Calculated properties

* CdCu2Sb2Sr (No. 164): PET-MAD-S 1.6 (machine-learned potential) energy of formation -0.36 eV per atom
* AgAl5Co2Ni2 (No. 38): PET-OMat-S (machine-learned potential) bulk modulus 148 GPa
* Br2Pb3Te2 (No. 12): GGA-PBEsol (remark: doubtful) static permittivity 40.0
* CoCuRu2Ti4 (No. 38): r²SCAN lattice constant a 3.052 Å, lattice constant b 5.953 Å, lattice constant c 12.37 Å, density 7.627 g/cm³, mean distance to the nearest neighbour 2.607 Å